Ti4C3N(01-12) surface [R-3m], top layer half a layer of CN, then 2 Ti | DFT (r2SCAN) | direction-averaged surface stress (tensile positive): -0.7 N/m
Cd2Sn2Sb3P [C2], (100) surface, ending in half a plane of Sb over Sn | r2SCAN+rVV10 | direction-averaged surface stress (tensile positive): 1.0 N/m